DFT results

| crystal | case | functional | remark | result |
|---|---|---|---|---|
| reaction HCl* → Cl* + H* on Ru/Si-terminated CsCl-type RuSi(110) precovered with 3.1 Cl per nm² | A = 0.97 nm² | harmonic transition-state theory on optB88-vdW//rev-vdW-DF2 | the same calculation in rev-vdW-DF2 missed its lab check on clean surfaces' barriers; any barrier to entering the layer is left out | log10(s_r) at 300 °C, with s_r the reactive sticking coefficient without blocking by the layer -0.5 |
| reaction Cu(hfac)(vtms)* → Cu(CF3C(O)CC(CF3)O)(vtms)* + H* on Al-terminated θ-CuAl2(001) precovered with 13.7 H per nm² | 1.83 nm² cell, hfac: hexafluoroacetylacetonate, vtms: vinyltrimethylsilane, SiC5H12 | harmonic transition-state theory on optB88-vdW//rev-vdW-DF2 | the same calculation in rev-vdW-DF2 missed its lab check on clean surfaces' barriers; the barrier may be far too high, as the path may not begin at the reactant's lowest pose; the surface itself rearranges; the layer rearranges into a higher form than its reference, and a lower one may exist; may include a further rebuilding of the surface; may be too fast, as any rise to the separated fragments isn't counted | log10(s_r) at 300 °C, with s_r the reactive sticking coefficient without blocking by the layer -5.5 |
| reaction Ir(Me-amd)(CO)2* → Ir(CO)2* + Me-amd* on Ir(111) precovered with 11.2 Al per nm² | 1.61 nm² cell, Me-amd: N,N'-dimethylacetamidinate | harmonic transition-state theory on rev-vdW-DF2 | this method missed its lab check on clean surfaces' barriers; the surface itself rearranges; the search may have missed a lower arrangement of the layer; may be too fast, as any rise to the separated fragments isn't counted | log10 of the fraction of gas-phase collisions with the surface that lead to reaction at 300 °C 0.0 |
| N2H4* dissociation to 2 NH2* on Ru(10-15) pre-covered with 8.9 O atoms/nm² | A = 1.35 nm² | harmonic transition-state theory on RPBE//rev-vdW-DF2 | the layer rearranges into a higher form than its reference, and a lower one may exist; the search may have missed a lower arrangement of the layer; any barrier to entering the layer is left out | log10(s_r) at 300 °C, with s_r the reactive sticking coefficient without blocking by the layer -0.1 |
| decomposition of adsorbed HCOOH to adsorbed HCO and adsorbed OH on Mo(321) with 6.3 preadsorbed Br atoms per nm² | A = 1.11 nm² | harmonic transition-state theory on rev-vdW-DF2 | this method missed its lab check on clean surfaces' barriers; any barrier to entering the layer is left out | log10(s_r) at 300 °C, with s_r the reactive sticking coefficient without blocking by the layer -0.1 |
| Ni(iPr-amd)2* → Ni(CH3CH(CH2)NC(CH3)NCH(CH3)CH3)(iPr-amd)* + H* on Al/Ni-terminated NiAl(110) at a CH3CH(CH2)CH3 precoverage of 1.8 nm⁻² | 1.64 nm² cell, iPr-amd: N,N'-diisopropylacetamidinate | harmonic transition-state theory on optB88-vdW//rev-vdW-DF2 | the same calculation in rev-vdW-DF2 missed its lab check on clean surfaces' barriers; any barrier to entering the layer is left out; may be too fast, as any rise to the separated fragments isn't counted | log10(s_r) at 300 °C, with s_r the reactive sticking coefficient without blocking by the layer -0.2 |
| the reaction Al(C2H5)3* → Al(C2H5)2* + C2H5* on Al-terminated RuAl(100) precovered with 11.2 F per nm² | 1.07 nm² cell | harmonic transition-state theory on optB88-vdW//rev-vdW-DF2 | the same calculation in rev-vdW-DF2 missed its lab check on clean surfaces' barriers; the layer rearranges into a higher form than its reference, and a lower one may exist; any barrier to entering the layer is left out; may be too fast, as any rise to the separated fragments isn't counted | log10(s_r) at 300 °C, with s_r the reactive sticking coefficient without blocking by the layer 0.0 |
| the reaction SiH3CH3* → CH3* + SiH3* on Si-terminated CoSi2(111) precovered with 3.4 acac per nm² | 1.49 nm² cell, acac: acetylacetonate | harmonic transition-state theory on rev-vdW-DF2 | this method missed its lab check on clean surfaces' barriers; the layer has a lower arrangement that the search missed; the surface itself rearranges; the layer rearranges into a higher form than its reference, and a lower one may exist; the barrier may be too low, as DFT didn't follow the whole path | log10(s_r) at 300 °C, with s_r the reactive sticking coefficient without blocking by the layer -17.0 |
| I loss from SiI3OCH3* to give SiI2OCH3* and I* on the Si-terminated (10-12) facet of NbSi2 already carrying 11.7 O adatoms per nm² | A = 1.53 nm² | harmonic transition-state theory on optB88-vdW//rev-vdW-DF2 | the same calculation in rev-vdW-DF2 missed its lab check on clean surfaces' barriers; the layer has a lower arrangement that the search missed; the surface itself rearranges; the layer rearranges into a higher form than its reference, and a lower one may exist; may include a further rebuilding of the surface; any barrier to entering the layer is left out | log10(s_r) at 300 °C, with s_r the reactive sticking coefficient without blocking by the layer -1.8 |
| splitting of surface-bound MoO2Br2 into adsorbed MoO2Br and one bromine adatom on the silicon-terminated (112) face of tetragonal MoSi2 precovered with 8.1 chlorine atoms per square nanometer | A = 1.24 nm² | harmonic transition-state theory on rev-vdW-DF2 | this method missed its lab check on clean surfaces' barriers; the layer has a lower arrangement that the search missed; the barrier may be far too high, as the path may not begin at the reactant's lowest pose; the saddle has no imaginary mode on a rigid slab; the surface itself rearranges; the layer rearranges into a higher form than its reference, and a lower one may exist; may include a further rebuilding of the surface; may be too fast, as any rise to the separated fragments isn't counted | log10(s_r) at 300 °C, with s_r the reactive sticking coefficient without blocking by the layer -13.1 |
| Al(CH3)2Cl* ⟶ Al(CH3)Cl* + CH3* on Al/Sc-terminated Al3Sc(111) with an I areal density of 5.2 atoms per nm² | A = 1.16 nm² | harmonic transition-state theory on RPBE//rev-vdW-DF2 | the layer rearranges into a higher form than its reference, and a lower one may exist; any barrier to entering the layer is left out; may be too fast, as any rise to the separated fragments isn't counted | log10(s_r) at 300 °C, with s_r the reactive sticking coefficient without blocking by the layer -19.2 |
| dissociation of adsorbed HCl into Cl and H on the mixed Al/Co-terminated (110) surface of CoAl at a precoverage of 7.7 Cl per nm² | A = 0.91 nm² | harmonic transition-state theory on optB88-vdW//rev-vdW-DF2 | the same calculation in rev-vdW-DF2 missed its lab check on clean surfaces' barriers; any barrier to entering the layer is left out; the saddle is mainly another motion than the bond's breaking | log10(s_r) at 300 °C, with s_r the reactive sticking coefficient without blocking by the layer -2.2 |
| reaction Si3H8* → SiH3SiH2* + SiH3* on Si-terminated C54-TiSi2(111) precovered with 10.3 CH3 per nm² | A = 1.36 nm² | harmonic transition-state theory on optB88-vdW//rev-vdW-DF2 | the same calculation in rev-vdW-DF2 missed its lab check on clean surfaces' barriers; the layer has a lower arrangement that the search missed; the surface itself rearranges; may include a further rebuilding of the surface; only an estimate, as no saddle converged | log10(s_r) at 300 °C, with s_r the reactive sticking coefficient without blocking by the layer -24.0 |
| dissociation of adsorbed Si2H6 into 2 SiH3* on Si-terminated TaSi2(10-12) precovered with 7.9 CH3O nm⁻² | A = 1.53 nm² | harmonic transition-state theory on r²SCAN+rVV10//rev-vdW-DF2 | the same calculation in rev-vdW-DF2 missed its lab check on clean surfaces' barriers; the layer has a lower arrangement that the search missed; the surface itself rearranges; counts from the reactant's rearranged layer; the top may be too high, as its layer is in a higher form than the reactant's; the search may have missed a lower arrangement of the layer; may include a further rebuilding of the surface; any barrier to entering the layer is left out | log10(s_r) at 300 °C, with s_r the reactive sticking coefficient without blocking by the layer -17.0 |
| the reaction CH3CH(CH3)OH* → CH3CH(CH2)OH* + H* on Rh(111) precovered with 1.9 (EtCp) per nm² | 1.57 nm² cell | harmonic transition-state theory on rev-vdW-DF2 | this method missed its lab check on clean surfaces' barriers; any barrier to entering the layer is left out; may be too fast, as any rise to the separated fragments isn't counted | log10(s_r) at 300 °C, with s_r the reactive sticking coefficient without blocking by the layer -4.0 |
| reaction Ti(CH3)Cl3* → Ti(CH2)Cl3* + H* on Al-terminated γ-TiAl(110) precovered with 8.8 Cl per nm² | A = 1.37 nm² | harmonic transition-state theory on optB88-vdW//rev-vdW-DF2 | the same calculation in rev-vdW-DF2 missed its lab check on clean surfaces' barriers; the layer has a lower arrangement that the search missed; the surface itself rearranges; counts from the reactant's rearranged layer; the search may have missed a lower arrangement of the layer; may include a further rebuilding of the surface; the layer is metastable; may be too fast, as any rise to the separated fragments isn't counted | log10(s_r) at 300 °C, with s_r the reactive sticking coefficient without blocking by the layer -10.3 |
| SiH3N(CH3)2* → SiH2N(CH3)2* + H* on Co/Si-terminated CoSi(100) with 0.6 iPr-dad per nm² | 1.56 nm² cell, iPr-dad: 1,4-diisopropyl-1,4-diazabutadiene | harmonic transition-state theory on r²SCAN+rVV10//rev-vdW-DF2 | the same calculation in rev-vdW-DF2 missed its lab check on clean surfaces' barriers; the slab's lower magnetic state isn't used; may be too fast, as any rise to the separated fragments isn't counted | log10(s_r) at 300 °C, with s_r the reactive sticking coefficient without blocking by the layer 0.0 |
| Ni(CH2CHCH2)2* → Ni(CH2CHCH2)(CH2CHCH)* + H* on the Si-terminated NiSi2(111) surface with 5.2 CH2CHCH2/nm² preadsorbed | A = 1.15 nm² | harmonic transition-state theory on r²SCAN+rVV10//rev-vdW-DF2 | the same calculation in rev-vdW-DF2 missed its lab check on clean surfaces' barriers; the layer has a lower arrangement that the search missed; the layer rearranges into a higher form than its reference, and a lower one may exist; the search may have missed a lower arrangement of the layer; any barrier to entering the layer is left out; may be too fast, as any rise to the separated fragments isn't counted | log10(s_r) at 300 °C, with s_r the reactive sticking coefficient without blocking by the layer -14.5 |
| the reaction SiH3CH3* → SiH2CH3* + H* on Si-terminated Mo3Si(110) precovered with 7.4 CH3 per nm² | 1.35 nm² cell | harmonic transition-state theory on optB88-vdW//rev-vdW-DF2 | the same calculation in rev-vdW-DF2 missed its lab check on clean surfaces' barriers; the layer has a lower arrangement that the search missed; the layer rearranges into a higher form than its reference, and a lower one may exist; any barrier to entering the layer is left out | log10(s_r) at 300 °C, with s_r the reactive sticking coefficient without blocking by the layer -5.3 |
| reaction SiH2I2* → SiHI2* + H* on Si-terminated PtSi(011) (axes b < a < c) precovered with 3.8 CH3 per nm² | A = 1.58 nm² | harmonic transition-state theory on rev-vdW-DF2 | this method missed its lab check on clean surfaces' barriers; any barrier to entering the layer is left out | log10(s_r) at 300 °C, with s_r the reactive sticking coefficient without blocking by the layer -1.6 |
| the reaction Ni(CH2CHCH2)2* → Ni(CH2CHCH2)(CH2CHCH)* + H* on Ni/Si-terminated NiSi(111) precovered with 5.2 Cl per nm² | 1.16 nm² cell | harmonic transition-state theory on r²SCAN+rVV10//rev-vdW-DF2 | the same calculation in rev-vdW-DF2 missed its lab check on clean surfaces' barriers; the barrier may be too high, as the path starts above the reactants' lowest state; the layer rearranges into a higher form than its reference, and a lower one may exist; the search may have missed a lower arrangement of the layer; may be too fast, as any rise to the separated fragments isn't counted | log10(s_r) at 300 °C, with s_r the reactive sticking coefficient without blocking by the layer -0.2 |
| the reaction Ti(N(CH3)2)2Cl2* → Ti(N(CH3)2)2Cl* + Cl* on Al-terminated Al3Ti(110) precovered with 7.1 CH3 per nm² | 1.4 nm² cell | harmonic transition-state theory on RPBE//rev-vdW-DF2 | the layer has a lower arrangement that the search missed; the layer rearranges into a higher form than its reference, and a lower one may exist; the search may have missed a lower arrangement of the layer; the layer is metastable; any barrier to entering the layer is left out; only an estimate, as no saddle converged; may be too fast, as any rise to the separated fragments isn't counted | log10(s_r) at 300 °C, with s_r the reactive sticking coefficient without blocking by the layer -23.9 |
| Ni(CH2CHCH2)2* → Ni(CH2CHCH2)(CH2CHCH)* + H* on δ-Ni2Si(100) (b < a < c), Ni-terminated, 4.8 I nm⁻² precoverage | A = 1.05 nm² | harmonic transition-state theory on rev-vdW-DF2 | this method missed its lab check on clean surfaces' barriers; may be too fast, as any rise to the separated fragments isn't counted | log10(s_r) at 300 °C, with s_r the reactive sticking coefficient without blocking by the layer -3.8 |